crystal & space group & system & method & lowest optical phonon at the zone centre (negative if imaginary) [cm⁻¹] \\
\hline
cubic rhenium(VI) oxide & - & +2% axial strain in the [001] direction & MACE-MPA-0 (machine-learned potential) & 145.0 \\
tellurium(IV) oxide & P4_32_12, tetragonal & - & PET-MAD-S 1.6 (machine-learned potential) & 53.53 \\